{"formula": "monoclinic Si11C", "sg": "Pm", "case": "+0.5% (001) biaxial strain", "xc": "GFN1-xTB (tight binding)", "DOS within ~0.4 eV of E_F [states/eV per atom]": 0.098, "strain energy per atom [meV per atom]": 0.471, "avg. in-plane stress (+ = tension) [GPa]": 0.835}
{"formula": "Ir2NiAg2Cu7", "sg": "Pmm2", "xc": "DFT-LDA", "DOS within ~0.4 eV of E_F [states/eV per atom]": 0.662}
{"formula": "orthorhombic Ti3Cu2Al", "sg": "Pmmn", "xc": "AM05", "DOS within ~0.4 eV of E_F [states/eV per atom]": 0.612}
{"formula": "trigonal Hf2Pt3S2Se8", "sg": "P-3m1", "xc": "PBE+D3(BJ)", "DOS within ~0.4 eV of E_F [states/eV per atom]": 0.158}
{"formula": "monoclinic PtNi3Ge2Si2", "sg": "Pm", "case": "uniaxial [010] strain of +0.5%", "xc": "DFT-LDA", "DOS within ~0.4 eV of E_F [states/eV per atom]": 0.300}
{"formula": "CrTaAs2Cl2", "sg": "P-6m2", "xc": "rev-vdW-DF2", "DOS within ~0.4 eV of E_F [states/eV per atom]": 0.378}
{"formula": "rhombohedral Bi", "sg": "R-3m", "xc": "r2SCAN meta-GGA", "DOS within ~0.4 eV of E_F [states/eV per atom]": 0.140}
{"formula": "hexagonal Ni6MoSi6", "sg": "P6/mmm", "xc": "DFT (PBE)", "remark": "doubtful", "DOS within ~0.4 eV of E_F [states/eV per atom]": 0.431}